HISS predicts that the (11-20) surface of Mn3Fe2Co2 (R-3m) (4.8 Å film) (remark: doubtful: it includes the strain energy of another functional's geometry) has a surface energy of 3.16 J/m^2.
r2SCAN+D3(BJ) predicts that Pd₄AgSn(100) surface (No. 12) (thickness t = 4.2 Å) has a surface energy of 1.91 J/m^2.
PBEsol predicts that MnNi₂Zn(100) surface (No. 139) (thickness t = 3.7 Å) has a surface energy of 2.14 J/m^2.
r2SCAN gives Ba₂GeBi₂(010) surface (No. 12) (thickness t = 6.9 Å) a surface energy of 0.52 J/m^2.
HSE06 gives KTlS(100) surface (No. 11) (thickness t = 16.7 Å) a surface energy of 0.15 J/m^2.
HSE06 predicts that ordered HgSe₀.₅Te₀.₅(100) surface (No. 31) (thickness t = 9.0 Å) (remark: doubtful: it includes the strain energy of another functional's geometry) has a surface energy of 0.11 J/m^2.
PET-MAD-S 1.6 (machine-learned potential) predicts that the (100) surface of InGa3AlP5 (Imm2) (5.9 Å film) has a surface energy of 0.92 J/m^2.
HSE06 predicts that the (10-10) surface of MgAu2Ga (P63/mmc) (3.8 Å film) (remark: doubtful: it includes the strain energy of another functional's geometry) has a surface energy of 1.20 J/m^2.
PET-MAD-S 1.6 (machine-learned potential) gives a (010) slab of ZrO₂ (zirconia) (No. 12) (thickness t = 7.4 Å) a surface energy of 1.56 J/m^2. Experimentally, ZrO2 (phase not stated) has a mean surface energy of 0.6 J/m².
PET-OMAD-S (machine-learned potential) gives Pd₅AuIn₆(001) surface (No. 10) (thickness t = 7.0 Å) (remark: doubtful) a surface energy of 0.83 J/m^2.
r2SCAN+rVV10+SOC predicts that GaAl₂N₃(010) surface (No. 9) (thickness t = 9.4 Å) (remark: doubtful: it includes the strain energy of another functional's geometry) has a surface energy of 2.49 J/m^2.
HSE06 predicts that NiAgCu₂(112̄0) surface (No. 166) (thickness t = 3.9 Å) (remark: doubtful: it includes the strain energy of another functional's geometry) has a surface energy of 0.96 J/m^2.
PET-MAD-S 1.6+D3(BJ) (machine-learned potential) gives antifluorite magnesium germanide(110) surface (thickness t = 9.0 Å) a surface energy of 1.07 J/m^2.
GAM gives SrPt₂Zn₄(100) surface (No. 136) (thickness t = 11.5 Å) (remark: doubtful: it includes the strain energy of another functional's geometry) a surface energy of 1.12 J/m^2.
GAM gives BaInP(100) surface (No. 129) (thickness t = 11.3 Å) (remark: doubtful: it includes the strain energy of another functional's geometry) a surface energy of 0.55 J/m^2.
SevenNet-l3i5 (machine-learned potential) predicts that UCuSb₂(101) surface (No. 129) (thickness t = 3.9 Å) has a surface energy of 0.78 J/m^2.
PBEsol gives UIrAl(101̄0) surface (No. 189) (thickness t = 11.8 Å) a surface energy of 2.00 J/m^2.
LDA gives marcasite iron disulfide(100) surface (thickness t = 11.0 Å) (remark: doubtful: it includes the strain energy of another functional's geometry) a surface energy of 2.33 J/m^2.
PET-OMAD-S (machine-learned potential) gives Ta₄Mo(100) surface (No. 87) (thickness t = 10.9 Å) a surface energy of 3.10 J/m^2.
r2SCAN+rVV10 gives a (100) slab of ZnSiO₃ (zinc metasilicate) (No. 62) (thickness t = 9.8 Å) a surface energy of 1.50 J/m^2.
HISS predicts that HfNbCS(112̄0) surface (No. 187) (thickness t = 6.6 Å) (remark: doubtful: it includes the strain energy of another functional's geometry) has a surface energy of 2.37 J/m^2.
PET-MAD-S 1.6 (machine-learned potential) gives Sn₃P₄(112̄0) surface (No. 166) (thickness t = 10.2 Å) a surface energy of 0.53 J/m^2.
HSE06 gives the (110) surface of BaSnBi2 (Cmcm) (9.0 Å film) (remark: doubtful: it includes the strain energy of another functional's geometry) a surface energy of 0.45 J/m^2.
r2SCAN predicts that YAg₂Al(110) surface (No. 225) (thickness t = 4.8 Å) has a surface energy of 1.09 J/m^2.